{"formula": "SrRh2O4(011)", "sg": "#59", "case": "terminated by a half layer of Rh over 2 O and Sr", "xc": "r2SCAN meta-GGA", "surface energy γ [J/m2]": 1.54}